First-principles data

vanadium manganese germanide (V2MnGe) (Ama2, no. 40)
functional: r2SCAN + SOC
magnetic polarization J (spin only): 0.19 T

zinc indium chloride (ZnInCl5) (C2/c, no. 15)
functional: r2SCAN+rVV10
occupied Cl 3p band center relative to the valence band maximum: -1.44 eV

C9H8O4S (P-1, no. 2)
functional: r2SCAN + SOC
spin-splitting energy ΔE (VB): 0.00 meV
linear-in-k valence-band spin-splitting parameter: 0.00 eV Å
SOC-induced conduction-band spin splitting: 0.00 meV
linear spin-splitting coefficient of the conduction band: 0.00 eV Å

potassium gold antimonide (K3Au3Sb2) (R-3m, no. 166)
functional: r2SCAN+rVV10
number of electrons in occupied 5p states per Sb atom: 4.2
occupied Sb 5p band center relative to the valence band maximum: -1.75 eV